{"formula": "WAlO₄ (tungsten aluminum oxide)", "sg": "No. 12", "case": "sheared by +4.5% between the [100] and [010] axes", "xc": "PET-MAD-S 1.6+D3(BJ) (machine-learned potential)", "remark": "without LO-TO splitting", "ω_max(Γ) [cm⁻¹]": 901}
{"formula": "ZrAuAl intermetallic", "sg": "No. 216", "case": "(001) in-plane biaxial strain of -1%", "xc": "HSE12", "calculated band gap [eV]": 0.9}
{"formula": "CaAg2GeS4", "sg": "I222", "case": "+1.5% uniaxial strain along [100]", "xc": "MS0", "calculated band gap [eV]": 0.8}
{"formula": "Ti₄MoCu₃ intermetallic", "sg": "No. 123", "xc": "PBEsol+SOC", "magnetic moment per atom [μ_B/atom]": 0.2}
{"formula": "Ni2TaPO7", "sg": "Cm", "xc": "r2SCAN meta-GGA", "remark": "not the ground state", "mean atomic volume [Å³/atom]": 12}
{"formula": "LiLaOS", "sg": "No. 129", "xc": "DFT (PBEsol)", "remark": "without LO-TO splitting", "ω_max(Γ) [cm⁻¹]": 511}
{"formula": "Fe₇Pd intermetallic", "sg": "No. 229", "xc": "HSEsol", "D(E) averaged from about 0.2 eV below to about 0.2 eV above EF [states/eV per atom]": 0.466, "spin polarization P close to the Fermi level [%]": -57.33, "largest local magnetic moment (spin contribution) [Bohr magnetons]": 3.137}
{"formula": "Al₃NP₂", "sg": "No. 44", "case": "15 GPa", "xc": "B1WC", "calculated band gap [eV]": 0.8}